Calculated properties

ScHf2NbO8 (I-4), neutral Hf vacancy (4-fold site), 24-atom cell / r2SCAN meta-GGA / total magnetization of the cell: 4 μ_B / max. atomic spin moment ms: 0.793 μ_B
AgCu3Mo2Pd10 (Amm2, no. 38) / MACE-MPA-0 (machine-learned potential) / incompressibility: 164 GPa
CrCs2F6Rb (Fm-3m, no. 225) / DD-RSH-CAM / max. atomic spin moment ms: 2.655 μ_B
Ga2IrSc (110) surface (Cmcm, no. 63), thickness t = 11.5 Å / HSE06 hybrid DFT (remark: doubtful: it includes the strain energy of another functional's geometry) / γ_surf: 1.88 J/m^2
BNi (Cmcm, no. 63), Ga_Ni, 1 out of 12 / HSE06 hybrid DFT (remark: doubtful: it includes the strain energy of another functional's geometry) / ΔE_sub: 2.65 eV
HfS4Sb (C2/m, no. 12), isolated sheet, 2-layer slab / r2SCAN+D3(BJ) / calculated band gap Eg: 0.00 eV
CoO6Sr2Tc (100) surface (I4/m, no. 87), thickness t = 10.9 Å / HSE06 hybrid DFT (remark: not the ground state) / calculated band gap Eg: 1.34 eV
Pb3SeZr5 (P6_3/mcm, no. 193), Pb_i⁰, 36-atom supercell, referenced to the pure elements / DFT (PBEsol) / formation enthalpy: 6.02 eV